First-principles data

Q: What does r²SCAN+rVV10 give for a shorted capacitor of wurtzite Al0.67Sc0.33N (0001) between Al(111) electrodes (8 cation planes thick, ordered alloy with zigzag chains of the rarer cation, fcc Al strained to fit the film, abrupt single-domain model, polarized from bottom to top, with one N vacancy in the layer of cation plane 7 from the bottom, one per 55 Å², neutral cell) (remark: not checked against measurements; an electrode reconstructed)?
A: The minimum vacancy–scandium separation after structural relaxation is 2.09 Å and the minimum vacancy–aluminum separation after structural relaxation is 1.92 Å.